Calculated properties

Formula; Symmetry; Functional; Theoretical band gap [eV]; experiment
MnCd7Ag16Si8O32; No. 1; hybrid DFT (HSE06); 1.19; -
brookite TiO2; Pbca; r²SCANh; 3.60; band gap 2.96 eV (brookite)
CuTlTe2; No. 122; r²SCAN+rVV10; 0.00; CuTlTe2 (phase not stated): band gap 0.9 eV
Sc2YN3; No. 164; hybrid DFT (HSE06); 0.90; -